Simulation summary

α-cristobalite SiO2(101) with 4.9 single silanols per nm², band of the antisymmetric C-H stretch of CH3 bonded to N (the lower in wavenumber of 2 such; 6 modes per cell) at the reacting site after the step O-H* + HfCp(NMe2)3 → O-Hf(NMe2)3* + CpH, 1.6 nm² cell by rev-vdW-DF2 (remark: the product may have lower forms) -> ⟨d⟩ of the stretching bonds 1.110 Å